DFT results

- trigonal RhNaS2(11-20) (No. 164), 3.6 Å thick film: HSE12s calculated band gap 0.00 eV
- orthorhombic AlZr3N (No. 63): DFT-LDA density of states within about 0.4 eV of the Fermi level 0.622 states/eV per atom
- NiTi (Pnma): HSE06 hybrid DFT calculated band gap 0.00 eV; vs experimental value: NiTi (phase not stated): band gap = 0 eV (metallic, no gap)
- cubic BiSnAg4 (No. 216), Sb_Bi, on 1 of 4 sublattice sites: HSE06 hybrid DFT substitution energy 0.22 eV
- rhombohedral Zn4AgAu3(11-20) (No. 166), 4.4 Å thick film: WC density of states within about 0.2 eV of the Fermi level 0.377 states/eV per atom
- cubic HfS2(001) (No. 227), 7.7 Å thick film: DFT (PBEsol) ionization energy 5.74 eV
- hexagonal InRuZr6Si (No. 174): HSE06 hybrid DFT calculated band gap 0.00 eV
- Pd6SnSb2 (P-62m), neutral Pd vacancy (12-fold site), 27-atom cell: DFT (PBEsol) density of states within about 0.4 eV of the Fermi level 0.379 states/eV per atom